Simulation summary

formula, symmetry, system, method, remark, result
HfCoGe, No. 190, "neutral Ge-on-Co antisite defect (next to 3 Ge and 6 Hf), 36-atom cell", DFT-PBEsol, -, mean outward shift of the defect site's first shell of neighbours 0.112 Å; largest shift of a host atom 0.154 Å
ZrVI6, P-31m, -, r2SCAN+D3(BJ), not the ground state, lattice constant a 7.213 Å; lattice constant c 6.745 Å
Mg2YAg, No. 216, -, rev-vdW-DF2, doubtful: it includes the strain energy of another functional's geometry, formation energy -0.20 eV per atom
CuIn4AlO8, No. 216, "neutral O vacancy (next to 1 Cu and 3 In), 28-atom cell, from the pure elements", DFT-PBEsol, -, formation energy 3.42 eV
Pt4Pd4Zn, No. 139, -, vdW-DF2, -, density of states within about 0.2 eV of the Fermi level 1.164 states/eV per atom
Ba2AgSi, No. 160, "(11-20) face, 6.8 Å film", HSEsol, doubtful: it includes the strain energy of another functional's geometry, surface energy 0.58 J/m²
TaW2S4Se2, No. 8, "neutral Se vacancy (next to 1 Ta and 2 W), 27-atom cell", r2SCAN+D3(BJ), -, density of states within about 0.4 eV of the Fermi level 0.380 states/eV per atom
Zn3S2Te, No. 186, "(10-10) face, 6.8 Å film", MACE-MPA-0 (machine-learned potential), -, surface energy 0.43 J/m²
SrCa4Au2, No. 11, "(100) face, 7.6 Å film", HSE12s+SOC, -, density of states within about 0.2 eV of the Fermi level 0.623 states/eV per atom
NaSc2BiO6, No. 146, "neutral Bi vacancy, 40-atom cell", DFT-HSE06, doubtful, calculated widest gap near the Fermi level 1.595 eV
SrMg2Ag4, No. 139, -, PET-OMAD-S (machine-learned potential), -, shear modulus (Hill average) 24.70 GPa; Young's modulus (Hill average) 64.49 GPa; elastic constant C11 97.86 GPa; elastic constant C12 47.08 GPa; elastic constant C13 27.55 GPa; elastic constant C33 99.06 GPa
RhPt8Al2, No. 12, "(100) face, 13.3 Å film", DFT-r2SCAN, -, density of states within about 0.2 eV of the Fermi level 0.924 states/eV per atom
theta-Al2Cu, -, "Ir substituting for Cu, 25% Ir", OFR2, -, density of states within about 0.4 eV of the Fermi level 0.375 states/eV per atom
Co2PdNi, No. 187, "(11-20) face, 6.4 Å film", DFT-HSE06, doubtful: it includes the strain energy of another functional's geometry, surface energy 1.01 J/m²
Mn2Co4PbSb, P4/mmm, -, OFR2, -, density of states within about 0.4 eV of the Fermi level 0.338 states/eV per atom; spin polarisation near the Fermi level 64.20 %; largest spin moment on one atom 3.506 μB
HfNb2VN4, No. 156, -, PET-OMat-S (machine-learned potential), -, elastic constant C44 103.2 GPa; Poisson's ratio (Hill average) 0.298; longitudinal speed of sound in a polycrystal 7.161 km/s; transverse speed of sound in a polycrystal 3.839 km/s; elastic Debye temperature 582.1 K
half-Heusler GdPdBi, -, "(110) face, 4.7 Å film", DFT-PBEsol, -, net magnetic moment 2.33 μB per atom
Nb4VC2N3, No. 156, "neutral C vacancy (next to 3 Nb and 3 V), 40-atom cell", DFT-HSE06, -, density of states within about 0.4 eV of the Fermi level 0.338 states/eV per atom
Ag4Zn, No. 12, "Pt substituting for Ag, 1 in 24", DFT-PBEsol, -, substitution energy -0.35 eV
Li9BiSb2, No. 71, -, HISS+SOC, -, calculated smallest direct gap 1.268 eV
AlB2-type MgB2, P6/mmm, "Cr substituting for Mg, 1 in 8", DFT-r2SCAN, -, density of states within about 0.4 eV of the Fermi level 0.201 states/eV per atom; spin polarisation near the Fermi level -1.49 %; net spin moment of the cell 2.816 μB; largest spin moment on one atom 2.577 μB
SrLiSn, No. 187, -, DFT-HSE06, -, volume 28.4 Å³ per atom
ZrI3, No. 162, "neutral interstitial N atom, 24-atom cell", r2SCAN+D3(BJ), -, net spin moment of the cell 1 μB; largest spin moment on one atom 0.295 μB
SrWO4, No. 15, "Sc substituting for Sr, 1 in 4", DFT-HSE06, -, calculated widest gap near the Fermi level 3.610 eV; calculated gap between filled and empty levels 0.999 eV; net spin moment of the cell 1 μB; largest spin moment on one atom 0.683 μB
V2Ir3Al, No. 123, -, rMS-RPBEl, doubtful: it includes the strain energy of another functional's geometry, formation energy -0.69 eV per atom
In2NP, No. 25, "neutral In vacancy (next to 4 P), 24-atom cell, from the pure elements", DFT-HSE06, doubtful: it includes the strain energy of another functional's geometry, formation energy 2.44 eV
dolomite-type SrMgC2O6, -, "Ge substituting for C, 1 in 8", DFT-HSE06, -, calculated widest gap near the Fermi level 5.872 eV; calculated gap between filled and empty levels 5.872 eV
Y3RuAl3Sn2, No. 157, "neutral Sn vacancy, 27-atom cell, from the pure elements", DFT-r2SCAN, -, formation energy 2.51 eV
MnPt2Se6, -, "As substituting for Se (next to 1 Mn and 2 Pt) in a sheet, 1 in 18", DFT-r2SCAN, "doubtful: the moment doesn't fit the electron count, so bands are partly filled on this k-mesh", calculated widest gap near the Fermi level 0.454 eV; calculated gap between filled and empty levels 0.000 eV
SnGa2O4, Ama2, "N substituting for O (site 1 of 3), 1 in 24", DFT-PBEsol, -, substitution energy 4.16 eV
CoCrO4, No. 63, "(110) face, 4.5 Å film", DFT-r2SCAN, -, net magnetic moment 0.50 μB per atom
Ni7PtAl4, No. 6, -, EAM (force field), doubtful: it relaxed to a cell whose proportions differ from the given one's by over 8%, bulk modulus 103 GPa